* KIn(SeO₄)₂ (space group #148): r2SCAN crystallographic density Dx 4.05 g/cm3, E_compound − E_competing phases -31 meV atom⁻¹, cohesion energy 3.79 eV per atom
* Al6B19O30N5 (space group R3m): r2SCAN crystallographic density Dx 3.30 g/cm3, E_compound − E_competing phases 40 meV atom⁻¹, cohesion energy 6.66 eV per atom
* YBeAlSi₂ (space group #156): r2SCAN crystallographic density Dx 3.20 g/cm3, E_compound − E_competing phases 123 meV atom⁻¹, cohesion energy 4.50 eV per atom, DOS at the Fermi level 0.16 per eV per atom
* Ga6S7 (space group P3m1): PBEsol crystallographic density Dx 3.82 g/cm3
* ZrCd2Pb (space group P4/mmm): PBE crystallographic density Dx 9.47 g/cm3, E_compound − E_competing phases 21 meV atom⁻¹, cohesion energy 2.76 eV per atom, DOS at the Fermi level 0.51 per eV per atom
* Tm2Cd6Zn (space group P-1): r2SCAN crystallographic density Dx 9.26 g/cm3, E_compound − E_competing phases 32 meV atom⁻¹, DOS at the Fermi level 0.31 per eV per atom
* LaCI (space group #12): r²SCAN+rVV10 crystallographic density Dx 5.42 g/cm3, cohesion energy 5.57 eV per atom, DOS at the Fermi level 0.32 per eV per atom
* Tc₃Pt₄B₅ (space group #187): r2SCAN crystallographic density Dx 13.67 g/cm3, E_compound − E_competing phases 43 meV atom⁻¹, cohesion energy 6.36 eV per atom, DOS at the Fermi level 0.49 per eV per atom